We ran RPA+ on r²SCAN's orbitals on interstitial F diffusion in Si (q=-1) (remark: not checked against measurements) and found that its migration barrier (in all three dimensions) is 0.64 eV. When migration of the O vacancy in bixbyite In2O3 (q=+2) is calculated with RPA+ on r²SCAN's orbitals (remark: not checked against measurements), the migration barrier (one hop, over the second shortest distance, 2.83 Å) is 1.21 eV. When CoTaTe2 (P21/c) is calculated with r²SCAN+rVV10, the shortest contact between layers is 3.92 Å. We ran r²SCAN+rVV10 on Cu and Zr on each other's sites in Cu2ZrTe3 (C2/m) (charge: 0) and found that its energy to exchange two nearby atoms is 2.01 eV.